the reaction Ru(dmpd)2* → Ru(dmpd)* + dmpd* on Ru(10-15) precovered with 1.2 dmpd per nm², 1.69 nm² cell, dmpd: 2,4-dimethylpentadienyl; harmonic transition-state theory on optB88-vdW//rev-vdW-DF2 (remark: the same calculation in rev-vdW-DF2 missed its lab check on clean surfaces' barriers; an adsorbed state may be short-lived; a lower path may have been missed; the saddle is mainly another motion than the bond's breaking; may be too fast, as any rise to the separated fragments isn't counted; DFT didn't follow the whole path); log10(k_f/s⁻¹) at 200 °C: 11.5; log10(k_f/s⁻¹) at 300 °C: 11.9; log10(k_f/s⁻¹) at 400 °C: 12.2
the reaction HCHO* → CH2* + O* on Rh(111) precovered with 6.0 Cl per nm², 1.01 nm² cell; harmonic transition-state theory on optB88-vdW//rev-vdW-DF2 (remark: the same calculation in rev-vdW-DF2 missed its lab check on clean surfaces' barriers); log10(k_f/s⁻¹) at 200 °C: -1.3; log10(k_f/s⁻¹) at 300 °C: 1.0; log10(k_f/s⁻¹) at 400 °C: 2.7; log10(k_rev/s⁻¹) at 300 °C, per site at unit coverages: 3.7; common logarithm of the reaction probability per surface collision from the gas phase at 300 °C, layer blocking not included: -9.4
the reaction CHCCHC* → CCHCC* + H* on Ir(100); harmonic transition-state theory on rev-vdW-DF2 (remark: this method missed its lab check on barriers); log10(k_f/s⁻¹) at 200 °C: 3.3; log10(k_f/s⁻¹) at 300 °C: 5.0; log10(k_f/s⁻¹) at 400 °C: 6.3; log10(k_rev/s⁻¹) at 300 °C, per site at unit coverages: 6.9